| crystal | symmetry | method | result |
|---|---|---|---|
| Ba₂LaAu₆ | P6/mmm, hexagonal | r2SCAN | Im ε_inter at ħω = 3 eV 5.6; Im ε_inter at ħω = 5 eV 6.2 |
| ScPtIn | P6̄2m, hexagonal | r2SCAN | optical dielectric constant (real part, 633 nm) 4.5; ε2 at 633 nm 25 |